Simulation summary

We ran r²SCAN on t-phase Hf0.5Zr0.5O2 (space group P42/nmc) with 6.25 cation% Sr and 12.5 cation% Nb (unstressed, disorder represented by a single Hf13Zr13Nb4Sr2O64 quasirandom cell) (remark: not checked against measurements; the tetragonal cell is distorted, and is tetragonal only on average) and found that its smallest pseudocubic lattice constant is 5.095 Å, its length of the middle pseudocubic axis is 5.119 Å and its longest pseudocubic axis is 5.341 Å. We ran PBE0-D3(BJ)//ωB97X-D3(BJ) on the gas-phase dissociative electron attachment e⁻ + Hf(NMe2)3(OSiH3) → Hf(NMe2)2(OSiH3)⁻ + NMe2 (remark: not checked against measurements) and found that its 0 K thermochemical threshold energy is 3.63 eV. When a bilayer of GaSe-type Ga2SSe (S-Ga-Ga-Se from the bottom) on SnS2 in AbC BaaB stacking (site letters run upward, cations lowercase and anions uppercase, layers constrained to equal in-plane lattice constants) is calculated with LDA (remark: not checked against measurements), the VBM relative to the vacuum level above is -5.970 eV and the conduction band minimum relative to the top vacuum level is -5.228 eV. We ran r2SCAN on HSE06 geometries on a nearest-neighbor H_i–Mg_Al pair in theta-aluminum oxide (charge -1, spin 1/2, on the Al site with 6 O at a mean 1.93 Å, about C1 symmetry, nucleus: O with 3 Al at 1.79 to 1.95 Å and 1 Mg at 2.07 Å, 2.3 Å from the atom with the most spin) (remark: this charge is never the stable one) and found that its nuclear quadrupole coupling constant of ¹⁷O is 2.29 MHz and its net unpaired spin inside the atomic Voronoi polyhedron is 0.032 electrons. We ran PBEsol ΔSCF on r2SCAN geometries on F on O's site next to Zr on La's site in hexagonal La2O3 (space group P-3m1) (charge +2, on the O site with 6 La at 2.73 Å, atom: Zr with 5 O at 2.04 to 2.17 Å, part of the defect) (remark: such values missed their lab check, which had only other elements) and found that its Zr 3d BE shift referenced to the zirconium-on-lanthanum defect with charge +1 is 0.03 eV. We ran DD-RSH-CAM on Rh_Zn in MgZn7Se8 (space group F-43m, cubic) (ordered alloy, Wyckoff position 4b, coordinated by 4 Se at an average distance of 2.47 Å) and found that its ZPL position for hole capture by a center of charge -1 is 2.42 eV, its reorganization energy for hole capture by the q = -1 defect is 0.29 eV, its ⟨ħω⟩ (h⁺ capture, initial q = -1) is 21 meV, its lower bound on the HR factor for hole capture at charge -1 is 13.6, its classical nonradiative hole-trapping barrier (defect charge -1 before capture) is 3.88 eV and its emission maximum assuming radiative hole capture by a center of charge -1 is 2.12 eV. We ran r2SCAN with HSE06 band edges on Re_Hf in HZO (HfZrO4) (space group P-1, triclinic) (chemically ordered alloy) and found that its ZPL position for hole capture by a center of charge 0 is 2.98 eV, its reorganization energy for hole capture by the q = 0 defect is 1.25 eV, its ⟨ħω⟩ (h⁺ capture, initial q = 0) is 51 meV, its lower bound on the HR factor for hole capture at charge 0 is 24.4, its classical nonradiative hole-trapping barrier (defect charge 0 before capture) is 0.60 eV and its 300 K emission peak width (FWHM) for capture of a VBM hole by the 0 charge state is 0.68 eV. We ran r2SCAN+rVV10//rev-vdW-DF2 on CCHN/CoSi2(110) with mixed Co/Si termination (remark: the same calculation in rev-vdW-DF2 missed its lab check) and found that its ΔEf (vs. CH4(g), NH3(g), H2(g)) is 3.28 eV. We ran HSE06 on r2SCAN geometries on an O atom (bonded to 3 Ga; 3.11 Å from the defect) at an O vacancy (charge 0; the missing O was bonded to 2 Ga and 2 Zn; nearest metals Zn at 2.1 Å, Ga at 2.2 Å, Ga at 2.2 Å, Zn at 2.3 Å and Ga at 3.5 Å) in a-GaZnO (Ga:Zn = 2:1) (remark: such values missed their lab check; a learned potential made the glass; the sign means little, as η is near 1) and found that its ¹⁷O NMR quadrupolar coupling parameter C_Q is 4.22 MHz. We ran transition-state theory on HSE06-D3(BJ)//r2SCAN+rVV10 on the reaction O-SiH2(NMe2)* + H2O → O-SiH2(OH)* + HNMe2 (co-reactant's ligand exchange; following O-H* + SiH2(NMe2)2 → O-SiH2(NMe2)* + HNMe2; the grafted Si is bonded to one O of the surface) on α-cristobalite SiO2(101) at a hydroxyl coverage of 4.9 nm⁻² (one OH per silanol Si) (1.63 nm² surface cell) (remark: r2SCAN+rVV10 missed its lab check on barriers) and found that its common logarithm of the rate coefficient in s⁻¹ for reaction from the adsorbed state at T = 300 °C is 5.5 and its common logarithm of the rate coefficient in s⁻¹ for reaction from the adsorbed state at T = 400 °C is 6.3. We ran r2SCAN + a Boltzmann size-effect model on Lu2Ni2In (space group Cmmm, orthorhombic) ((001) top surface, in-plane current perpendicular to [100], single crystal, fully diffuse surfaces, setting with a < b) (remark: not checked against measurements; its bulk resistivity comes from a calculation that missed its lab check) and found that its square-wire resistivity at 295 K and 5 nm linewidth is 75.6 μΩ-cm, its square-wire resistivity at 295 K and 10 nm linewidth is 55.7 μΩ-cm and its square-wire resistivity at 295 K and 20 nm linewidth is 45.0 μΩ-cm. We ran RPBE//rev-vdW-DF2 on CH3CHOH adsorbed on Mo(110) precovered with 2.9 (CH3)3CN per nm² (1.75 nm² cell) (remark: the same calculation in rev-vdW-DF2 missed its lab check on clean surfaces; the clean surface's cell may differ in width) and found that its weakening of adsorption relative to the clean surface (positive if weaker) is 1.00 eV.